DFT results

DFT (PBEsol) gives Na₃TeO₄Cl (P-43m) a calculated minimum direct band gap of 3.081 eV.

DFT (PBEsol) gives Ta₂LiCsO₆ (Pmm2) an atomic volume of 13.2 Å^3/atom.

LDA+U predicts that Cu2SiO4 (I-42d) (+0.8% biaxial strain in the (001) plane) has a largest single-site spin moment (m_max) of 0.696 Bohr magnetons.

MACE-MPA-0 (machine-learned potential) gives Pb₅Sn₃O₁₂ (P1) a vt (polycrystal) of 2.046 km/s and a Debye temperature from elastic constants of 271.7 K.

r2SCAN meta-GGA gives CuZr₂P (Amm2) a ρ(300 K) of 28.2 μΩ-cm.

DFT (PBEsol) gives BeAg2SnTe4 (I-42m) (+2.25% shear strain between [100] and [001]) a density of electronic states g(E) within roughly 0.2 eV on either side of the Fermi level of 0.200 states/eV per atom, an E_strain of 1.058 meV/atom and a shear stress component of 0.510 GPa.

r2SCAN meta-GGA gives Cu₂YLaGe₂ (P-3m1) a calculated Eg of 0.00 eV.

DFT-LDA predicts that Zn₂PdBaSi (I4mm) (shear strain of +4.5% between the [110] and [001] directions) has a density of electronic states g(E) within roughly 0.2 eV on either side of the Fermi level of 0.459 states/eV per atom.